{"compound": "Si(100)-(2×1), with one H on each dimer atom", "system": "In atom (bonded to H and 3 Cl) of intact adsorbed InCl3, coverage 0.85 per nm²", "method": "r2SCAN ΔSCF on r2SCAN+rVV10 geometries", "remark": "not checked against measurements; at best metastable, as a reacted form is lower", "In 3d5/2 BE shift, initial-state part (reference: In bonded to 3 Cl in gas-phase InCl3) [eV]": -0.92}
{"compound": "splitting of adsorbed N2 into 2 adsorbed nitrogen atoms on the molybdenum (110) surface carrying 7.1 NH species per square nanometer", "system": "A = 1.12 nm²", "method": "harmonic transition-state theory on optB88-vdW//rev-vdW-DF2", "remark": "the same calculation in rev-vdW-DF2 missed its lab check on clean surfaces' barriers; the layer has a lower arrangement that the search missed; the layer rearranges into a higher form than its reference, and a lower one may exist; the search may have missed a lower arrangement of the layer; any barrier to entering the layer is left out", "decadic logarithm of the reactive sticking coefficient at 300 °C in the absence of blocking by the layer": -0.6}
{"compound": "the gas-phase dissociative electron attachment e⁻ + Mo(EtCp)(NO) → Mo(NO) + EtCp⁻", "method": "B2GP-PLYP-D3(BJ)//ωB97X-D3(BJ)", "remark": "not checked against measurements; a ground state's spin is unsure; spin-contaminated", "minimum energy thermochemically required for the reaction at 0 K [eV]": 2.13}
{"compound": "monoclinic HfO2", "system": "substitutional Al impurity at the Hf site, spin magnetic moments of 1 and 0 μB in charge states 0 and -1, respectively", "method": "DD-r2SCAN", "remark": "the same atoms are lower as another defect; such values missed their lab check", "effective phonon energy ħΩ in charge state 0, along the 0/-1 configuration coordinate [meV]": 29, "Franck–Condon energy EFC in final charge state -1, from the ground-state geometry of initial charge state 0 [eV]": 1.50, "S (q = -1, from the q = 0 geometry)": 44, "effective phonon energy ħΩ in charge state -1, along the 0/-1 configuration coordinate [meV]": 30, "FWHM at 0 K of the luminescence from electron capture by a centre of charge 0 [eV]": 0.56}
{"compound": "amorphous SiO2 with 4.1 OH/nm²", "system": "bis(ethylcyclopentadienyl)ruthenium adsorbed on a full inhibitor layer of butylphosphonic acid (bound by BuPO3H2 + OH* → PC4H10O3* + H2O; 3.4 per nm²), supercell area of 1.45 nm²", "method": "r2SCAN+rVV10", "remark": "one patch of a glass that a learned potential made; the slab has a lower form", "shortest distance from the molecule's H to an inhibitor's O [Å]": 2.53, "vertical position of the precursor's Ru atom relative to the topmost non-hydrogen atom of the unperturbed layer, positive above [Å]": -0.5, "net QTAIM (Bader) charge of the adsorbed species [e]": 0.02}
{"compound": "a Si dangling bond (backed by two Si and one O) near the interface of HfO2 on Si(001)", "system": "0.4 Å into the Si from interface 1, the upper (001) face of Si against HfO2, total charge +1, reaction: among the atoms of Si-H + H in a bond of the channel, a step that breaks Si-H, Si-O and Si-H and forms Si-Si, Si-H, O-H and Hf-O", "method": "HISS", "remark": "one path at one site in one model; not checked against measurements", "initial-state energy relative to the isolated neutral dangling bond, gas-phase H2 and a hole at the Si valence-band maximum [eV]": -2.87, "product-state energy referenced to the neutral dangling bond alone, gaseous H2 and a hole at the valence band edge of Si [eV]": -1.97}
{"compound": "Cl-doped Σ5 (001) twist grain boundary of fcc Cu", "system": "substitutional at Cu site, 3.13 solute atoms/nm²", "method": "r2SCAN meta-GGA", "remark": "the solute changed the boundary's structure", "minimum Cl–Cu separation [Å]": 2.31, "q_Bader(Cl solute) [e]": -0.61, "additional expansion perpendicular to the boundary plane vs. the clean boundary [Å]": 0.15}
{"compound": "Al", "system": "substitutional Re impurity", "method": "r2SCAN meta-GGA", "remark": "the same calculation in PBEsol missed its lab check", "elastic dipole P, with Pij = P δij (positive for expansion of the host) [eV]": -3.7}
{"compound": "reaction Mo(cyclo[CCHCHCHCH])(Cp)* → Mo(Cp)* + cyclo[CCHCHCHCH]* on Si-terminated tetragonal MoSi2(112)", "method": "r2SCAN+rVV10//rev-vdW-DF2", "remark": "this method puts whole depositions too far uphill", "reaction energy for separately adsorbed reactants and products [eV]": -1.10}
{"compound": "Si2N2O", "space_group": "Cmc21", "system": "H at an interstitial site paired with a vacancy on the O sublattice, charge -2, spin 1/2, about C1 symmetry, nucleus: Si with 1 H at 1.56 Å, 3 N at 1.89 to 2.03 Å and 1 Si at 2.29 Å, with the most spin", "method": "PBEsol on HSE06 geometries", "remark": "the isotropic part lacks core polarization", "²⁹Si Fermi contact term [MHz]": -75.1, "²⁹Si anisotropic HFCC A_aniso (A∥ = A_iso + 2A_aniso) [MHz]": -24.1}
{"compound": "Rh atom inserted into amorphous TaC", "system": "initial guess: largest voids, structure relaxed, mean across sites", "method": "RPBE on r2SCAN geometries", "remark": "not checked against measurements; a learned potential made the glass; the glass settled further at some sites", "solution energy with bulk rhodium as the reference state [eV]": -0.91}
{"compound": "am-Ga2O3", "system": "O atom (bonded to 3 Ga; 2.90 Å from the defect) at an O vacancy holding one H (charge -1; as H on metal; the missing O was bonded to 3 Ga; nearest metals Ga at 1.3 Å, Ga at 1.6 Å, Ga at 2.6 Å, Ga at 3.5 Å and Ga at 3.5 Å)", "method": "LAK on r2SCAN geometries", "remark": "such values missed their lab check; a learned potential made the glass; metals trap two of the electrons, and in HSE06 such forms are almost never as stable as charge +1", "¹⁷O C_Q [MHz]": 4.65}
{"compound": "reaction 1/2 [NiCl2]2(g) + Si3H8(g) → NiSi2(s) + SiCl2(g) + 4 H2(g)", "method": "rev-vdW-DF2", "remark": "this method missed its lab check, putting depositions too far uphill", "E_elec(products) − E_elec(reactants) [eV]": -2.68, "free energy change of the reaction at 200 °C, 1 bar of each gas [eV]": -4.47, "free energy change of the reaction at 300 °C, 1 bar of each gas [eV]": -4.80, "free energy change of the reaction at 400 °C, 1 bar of each gas [eV]": -5.13}
{"compound": "low-density a-InGaZnO4 model with ρ = 4.75 g·cm⁻³", "system": "O atom (bonded to 1 In and 2 Ga; 3.96 Å from the defect) at an O vacancy (charge +2; the missing O was bonded to 1 In, 1 Ga and 1 Zn; nearest metals Zn at 2.0 Å, In at 2.3 Å, Ga at 2.9 Å, Zn at 3.2 Å and Ga at 3.3 Å)", "method": "LAK on r2SCAN geometries", "remark": "such values missed their lab check; a learned potential made the glass", "¹⁷O C_Q [MHz]": 3.49}
{"compound": "otherwise H-terminated Si(110)", "system": "reaction Ge2H6(g) → GeH3* + GeH3* (dissociative adsorption; GeH3 goes to the Si atom and GeH3 to the Ge atom) at two bonded surface atoms (bare Si and bare Ge), surface supercell of 1.25 nm²", "method": "rev-vdW-DF2//r2SCAN+rVV10", "remark": "r2SCAN+rVV10 missed its lab check on barriers; other bonds change too; the product isn't quite the equation's", "activation energy of the reverse reaction [eV]": 0.79}
{"compound": "a-In-Ga-O (cation ratio In:Ga = 1:1)", "system": "O atom (bonded to 2 In and 2 Ga; 3.09 Å from the defect) at interstitial H (charge -1; as H on metal; nearest metals In at 1.9 Å, In at 2.0 Å, Ga at 2.6 Å, In at 2.9 Å and Ga at 3.4 Å)", "method": "r2SCAN meta-GGA", "remark": "not checked against measurements; a learned potential made the glass; usually not the lowest form at this charge; includes a lasting rearrangement of the glass; without the cell's charged background, about 0.2 eV higher per unit of positive charge; with the core hole its sign may differ", "initial-state contribution to the O 1s binding energy shift from the average over O atoms in the defect-free film [eV]": 0.43, "O 1s binding energy shift without final-state effects, relative to the same atom in the absence of the defect [eV]": 0.34}
{"compound": "gas-phase WCl4⁺ production via e⁻ + WCl4(NH2) → WCl4⁺ + NH2 + 2e⁻", "method": "PBE0-D3(BJ)//ωB97X-D3(BJ)", "remark": "not checked against measurements", "minimum energy thermochemically required for the reaction at 0 K [eV]": 11.18}
{"compound": "unsupported (110) thin film of fluorite-structured CeO2 (Fm-3m) with 8 cation layers", "system": "after replacement of 2 O with 2 NH per 42 Å² on each of the two surfaces", "method": "HSE06 on r2SCAN+rVV10 geometries", "remark": "not checked against measurements", "surface energy γ (mean of both faces, relative to the crystal and free NH3 and H2O at 0 K) [J/m^2]": 2.14, "energy relative to the bulk cubic (fluorite, Fm-3m) phase and free NH3 and H2O at 0 K [meV per cation]": 695.2, "energy of reaction of the bare film with NH3 to release H2O, per O replaced by NH (exothermic if negative) [eV]": 1.262}
{"compound": "Ti-doped monoclinic ZrO2 (P21/c) with 12.5% of cation sites substituted", "system": "epitaxial constraint: polar phase (111), biaxial strain -2%, orientation of lowest energy for this phase, 1 SQS, Zr28Ti4O64", "method": "r2SCAN+rVV10", "remark": "not checked against measurements; the monoclinic phase is strongly distorted", "smallest of the three pseudocubic lattice parameters [Å]": 5.036, "intermediate pseudocubic lattice constant [Å]": 5.132, "length of the longest pseudocubic cell edge [Å]": 5.344}
{"compound": "gas-phase dissociation CH2FCN⁻ (much stretched) → CH2CN + F⁻", "system": "parent molecule: fluoroacetonitrile", "method": "ωB97M-V//ωB97X-D3(BJ)", "remark": "not checked against measurements", "ΔE_diss(0 K) [eV]": 0.90}
{"compound": "gaseous SnCl2(NH2)2⁻", "system": "doublet, anion of: diamidodichlorotin", "method": "ωB97X-D3(BJ)", "Sn(center)–Cl(ligand) distance [Å]": 2.552, "Sn(center)–N(ligand) distance [Å]": 2.050, "bond angle ∠(Cl–Sn–Cl) [deg]": 171, "smallest angle between Sn–Cl and Sn–N bonds at the same Sn atom [deg]": 92, "max. bond angle Cl-Sn-N [deg]": 93, "bond angle ∠(N–Sn–N) [deg]": 109}
{"compound": "dicobalt hexacarbonyl tert-butylacetylene adsorbed on bare monoclinic ZrO2(-111)", "system": "molecularly adsorbed at 0.75 per nm²", "method": "r2SCAN+rVV10", "remark": "not checked against measurements; at best metastable, as a reacted form is lower in r2SCAN+rVV10", "adsorption energy (negative if bound) [eV]": -1.84}
{"compound": "HfSi", "space_group": "Pnma", "system": "(201)-oriented surface, outer planes as cut: HfSi/Hf/Hf/HfSi at depths of 0.0/0.6/0.7/1.3 Å, axes: 6.9 × 3.8 × 5.2 Å", "method": "r2SCAN+rVV10//rev-vdW-DF2", "remark": "not checked against measurements", "surface energy γ (at mid-range chemical potentials) [J/m^2]": 2.96}
{"compound": "gaseous [LiH]2", "system": "name: lithium hydride dimer", "method": "ωB97M-V without VV10//ωB97X-D3(BJ)", "remark": "not checked against measurements", "mean static electronic polarisability [Å^3]": 5.33}